stannite Cu2CdGeSe4 (I-42m), As dopant on a Ge site (AsGe), 1/5 substitution | HSE06 (remark: doubtful) | theoretical maximum gap around the Fermi energy 0.227 eV [experimental value: undoped Cu2CdGeSe4 (α, stannite type, I-42m): band gap 1.2 eV]